{"formula": "amorphous InGaZnO4 (cooled at 3 K/ps)", "case": "O atom (neighbours Ga at 1.88 Å (which has 4 O), Ga at 1.92 Å (3 O), Zn at 1.98 Å (4 O), Zn at 2.19 Å (4 O); 2.12 Å from the defect) at an O vacancy (charge 0; the missing O was bonded to 1 In, 1 Ga and 1 Zn; nearest metals Ga at 1.5 Å, Zn at 1.8 Å, In at 1.8 Å, In at 3.4 Å and Zn at 3.4 Å)", "xc": "LAK ΔSCF on r2SCAN geometries", "remark": "not checked against measurements; a learned potential made the glass", "core-level O 1s binding-energy shift (relative to its element's mean in the defect-free film) [eV]": 0.27}
{"formula": "Heusler Rh2CuSn", "sg": "Fm-3m", "xc": "r2SCAN with spin–orbit coupling", "remark": "not checked against measurements", "product ρλ of resistivity and mean free path (constant mean free path) [×10⁻¹⁶ Ω m²]": 13.6}
{"formula": "AlHfAu2", "sg": "Fm-3m", "case": "r2SCAN-optimized geometry", "xc": "HSE06 + Boltzmann transport with a constant mean free path", "remark": "the same calculation in r2SCAN missed its lab check; the lattice has imaginary phonons at 295 K in one or more functionals", "apparent carrier density from the size of the mean Hall coefficient at 295 K [×10²² cm⁻³]": 1.51, "Hall mobility at 295 K per nm of mean free path [cm²/(V s)]": 3.03}
{"formula": "L10 CdPt", "xc": "r2SCAN with spin–orbit coupling + Boltzmann transport", "remark": "the same calculation in r2SCAN missed its lab check", "phonon-limited resistivity at 673 K (along a) [μΩ cm]": 11.7, "phonon-limited resistivity at 673 K (along c) [μΩ cm]": 7.15, "phonon-limited resistivity at 673 K (averaged over directions) [μΩ cm]": 9.64}
{"formula": "In/1H-MoS2 free-standing monolayer with a four-S vacancy cluster made of two adjacent empty columns (one In atom)", "xc": "RPBE on r2SCAN+rVV10 geometries", "remark": "the same calculation in r2SCAN+rVV10 missed its lab check", "binding energy (at its deepest site, against the free atom, positive if bound) [eV]": 2.06, "energy relative to the free atom (at the transition state for passing through) [eV]": 1.40, "energy relative to an adatom on the pristine sheet (at its deepest site) [eV]": -1.39, "energy relative to an adatom on the pristine sheet (at the transition state for passing through) [eV]": 2.07}
{"formula": "ordered Hf0.5Zr0.5O2", "sg": "Cmmm", "case": "P_{Hf}, each chemical potential set to the energy per atom of the pure element", "xc": "HSE06 hybrid DFT", "remark": "a hybrid suits this metal reservoir poorly; not checked against measurements", "formation energy with Fermi level in mid gap [eV]": 6.44, "most stable charge with Fermi level in mid gap [e]": 1, "formation energy with Fermi level at valence band top (charge +1) [eV]": 3.78, "formation energy with Fermi level at valence band top (charge -1) [eV]": 10.86}
{"formula": "the aqueous cleavage of the Si-O bond of Si(OH)3-OSiH3 (a cluster model of SiO2) by water (helped by NH4⁺)", "case": "3 further explicit waters, etchant at 1 mol/L, associative path", "xc": "LC-ωPBE-D3(BJ)/SMD//B3LYP-D4", "remark": "this method missed its lab check", "Gibbs energy of the reactant complex relative to the separated reactants (25 °C) [kJ/mol]": 21.7, "Gibbs energy of the first intermediate relative to the separated reactants (adduct, 25 °C) [kJ/mol]": 84.4, "Gibbs energy of the second intermediate relative to the separated reactants (adduct, 25 °C) [kJ/mol]": 83.0, "Gibbs energy of the product complex relative to the separated reactants (25 °C) [kJ/mol]": 38.3}
{"formula": "HfO2:Mg (Pca2₁, 6.25% cation-site substitution, 3.12% of O sites vacant for charge balance)", "case": "(111) film, 0% biaxial strain, one Hf30Mg2O62 SQS", "xc": "r2SCAN+rVV10", "effective coordination number of Mg": 5.2, "mean bond length of Mg [Å]": 2.076, "effective coordination number of Hf": 6.6, "mean bond length of Hf [Å]": 2.125, "effective coordination number of O": 3.4, "mean bond length of O [Å]": 2.122}
{"formula": "m-phase ZrO2 (P21/c) with a tin content of 12.5% of all cations", "case": "zero pressure, one Zr28Sn4O64 SQS", "xc": "r2SCAN meta-GGA", "mean static permittivity (at fixed strain)": 20.0, "lowest principal static permittivity (at fixed strain)": 16.2, "middle principal static permittivity (at fixed strain)": 20.6, "highest principal static permittivity (at fixed strain)": 23.3}
{"formula": "an O vacancy near the interface of amorphous Al2O3 on amorphous InGa3Zn2O8", "case": "0.7 Å into the amorphous Al2O3 from interface 1, total charge +2, reaction: H in the O vacancy + H on a nearby anion → the vacancy + H2", "xc": "r2SCAN + harmonic transition-state theory", "remark": "one path at one site in one model; only H's modes are counted; no tunnelling; not checked against measurements", "kinetic isotope effect on the forward rate, hydrogen over deuterium (at 125 °C)": 4.1, "kinetic isotope effect on the forward rate, hydrogen over deuterium (at 400 °C)": 2.4, "kinetic isotope effect on the reverse rate, hydrogen over deuterium (at 125 °C)": 2.6, "kinetic isotope effect on the reverse rate, hydrogen over deuterium (at 400 °C)": 2.1}
{"formula": "Mo–H bond scission of MoH* to Mo* + H* over the Si termination of Mo3Si(110)", "xc": "rev-vdW-DF2", "remark": "this method puts whole depositions too far uphill", "reaction energy (each species adsorbed separately) [eV]": 0.31}
{"formula": "3C-silicon carbide", "sg": "F-43m", "case": "S_{C}, net charge +2 per defect, number density 1 x 10^20/cm^3, scattering by free charge carriers excluded", "xc": "PBEsol (partly with r2SCAN force constants) + T-matrix and Boltzmann transport", "remark": "the same calculation in r2SCAN missed its lab check on dopants that give free carriers; the defect's scattering is probably a little low", "mean phonon-defect scattering rate from the force-constant change alone (2 THz) [ns⁻¹]": 0.034, "mean phonon-defect scattering rate from the force-constant change alone (3 THz) [ns⁻¹]": 0.21, "mean phonon-defect scattering rate from the force-constant change alone (4 THz) [ns⁻¹]": 0.90, "mean phonon-defect scattering rate from the force-constant change alone (6 THz) [ns⁻¹]": 9.8, "mean phonon-defect scattering rate from the force-constant change alone (8 THz) [ns⁻¹]": 84, "mean phonon-defect scattering rate from the force-constant change alone (12 THz) [ns⁻¹]": 41}
{"formula": "Mo(110) with 10.7 Cl atoms per nm² coadsorbed with a pre-existing (2×1) half monolayer of O in three-fold hollow sites", "case": "removal of one surface atom as MoCl3(g), 1.12 nm² surface cell", "xc": "RPBE//r2SCAN+rVV10", "remark": "not checked against measurements; a rebuilt layer, which a real surface needn't reach; an upper bound", "removal energy (at the easiest site found, with any ligands taken from the surface) [eV]": 1.21}
{"formula": "adsorbed N on the Cl-saturated Si(111) surface, one Cl per surface Si atom", "case": "surface concentration 0.87E14 cm-2", "xc": "r2SCAN+rVV10", "remark": "a bond of the surface opens", "vacuum level shift on adsorption [eV]": -0.07, "magnitude of the adsorbate's Hirshfeld spin moment [μB]": 0.05}
{"formula": "tetragonal P42/nmc phase of ZrO2 with Sn on 6.25% of the cation sublattice and charge-uncompensated vacancies on 3.12% of the O sublattice", "case": "zero pressure, one Zr30Sn2O62 SQS", "xc": "DFT-LDA", "remark": "the same calculation in r2SCAN+rVV10 missed its lab check", "mean static permittivity (at fixed strain)": 39.7, "lowest principal static permittivity (at fixed strain)": 21.5, "middle principal static permittivity (at fixed strain)": 45.3, "highest principal static permittivity (at fixed strain)": 52.3}
{"formula": "CH3C(CH3)NH* → CH3C(CH3)N* + H* on the Si-terminated TaSi2(10-12) surface", "xc": "RPBE//rev-vdW-DF2", "remark": "the surface itself rearranges", "activation barrier from the adsorbed reactant [eV]": 1.12, "energy of the transition state relative to the gas-phase reactant [eV]": 0.53}
{"formula": "a free-standing (011) film of 8 cation layers cut from polar orthorhombic (Pca21) HfO2", "case": "polar axis c, 1×2 cell, with 1 × (F⁻ added on the positive face and O replaced by F on the negative face) per 74 Å² cell", "xc": "r2SCAN on r2SCAN+rVV10 geometries", "remark": "not checked against measurements; includes the effect of the field from its faces' net charge", "excess energy per surface area (mean of both faces, relative to the crystal and free HF and H2O at 0 K) [J/m²]": 1.378, "energy relative to the bulk monoclinic (P21/c) phase and free HF and H2O at 0 K [meV per cation]": 461.1}
{"formula": "α-quartz silica", "sg": "P3_221", "case": "interstitial Ga (Ga_{i}) diffusion, path: the lowest for long-range travel along one line, charge +1", "xc": "r2SCAN meta-GGA", "remark": "not checked against measurements", "migration barrier at a hydrostatic volume change of -1.5% [eV]": 0.041, "migration barrier at a hydrostatic volume change of +1.5% [eV]": 0.038, "migration barrier at -2% biaxial strain in the (001) plane [eV]": 0.050, "migration barrier at +2% biaxial strain in the (001) plane [eV]": 0.035, "migration barrier at -1% strain under uniaxial stress along [100] in the most favourable orientation [eV]": 0.023, "migration barrier at +1% strain under uniaxial stress along [100] in the most favourable orientation [eV]": 0.016}
{"formula": "perovskite cell of 4 SrTiO3 units with 1 of its strontium atoms replaced by barium", "case": "(111) film clamped to the lattice of SrRuO3, space group Pm, pseudocubic axes a ≤ b ≤ c, single domain at 0 K and fixed strain", "xc": "DFT (PBEsol)", "remark": "the same calculation in r2SCAN+rVV10 missed its lab check; functionals disagree over twofold along one direction; functionals disagree on how polar it is; for one orientation of the dopants; the cell is polar, so this may be a frozen ferroelectric's response; omits the quantum motion that keeps real SrTiO3 non-polar", "mean static permittivity": 187, "static permittivity normal to the film": 117, "static permittivity along a": 226, "static permittivity along b": 167, "static permittivity along c": 167}
{"formula": "hydroxylated α-Al2O3(0001), with 15.3 bridging OH per nm²", "case": "band of the Mo-O stretch of O bonded to Mo (one mode per cell) at the reacting site after the step O-H* + MoOCl4 → O-MoOCl3* + HCl, 1.4 nm² cell", "xc": "rev-vdW-DF2", "remark": "such values missed their lab check in r2SCAN+rVV10; the product may have lower forms", "harmonic wavenumber [cm-1]": 973}
{"formula": "gas-phase dissociative ionization e⁻ + GaH2(NHtBu) → GaH2 + NHtBu⁺ (rearranged) + 2 e⁻", "xc": "PBE0-D3(BJ)//ωB97X-D3(BJ)", "remark": "not checked against measurements", "thermochemical threshold energy at 0 K [eV]": 8.53}
{"formula": "amorphous Ta2O5 with a surface OH density of 4.7 nm⁻²", "case": "C atom (in C2H6Al; bonded to 3 H and Al; one of 2 alike) of the adsorbed product of the step O-H* + AlMe3 → O-AlMe2* + CH4, areal coverage of 0.79 per square nanometer", "xc": "PBEsol ΔSCF on r2SCAN+rVV10 geometries", "remark": "its lab check passed, but had no case like this; one small patch, and a learned potential made the glass; the surface is metastable, as it has a lower form; the product may have lower forms", "core-level C 1s binding energy (from the vacuum level of the adsorbate-free surface, calibrated to one measured line) [eV]": 287.49}
{"formula": "bond-breaking step that turns adsorbed CH3OH into adsorbed CH2OH plus hydrogen adatom on N/Ti-terminated TiN(100)", "xc": "rev-vdW-DF2", "remark": "this method missed its lab check", "activation barrier from the adsorbed reactant [eV]": 1.54, "energy of the transition state relative to the gas-phase reactant [eV]": 0.81}
{"formula": "AlCu3", "sg": "Pmmn", "case": "Al_{Cu}, site multiplicity 4, site symmetry m.., a < b", "xc": "r2SCAN + dilute-defect thermodynamics", "remark": "not checked against measurements", "effective (Arrhenius) formation energy at 300 °C (stoichiometric crystal) [eV]": 0.36, "effective (Arrhenius) formation energy at 300 °C (0.2 at.% excess Al) [eV]": 0.01, "effective (Arrhenius) formation energy at 300 °C (0.2 at.% excess Cu) [eV]": 0.71}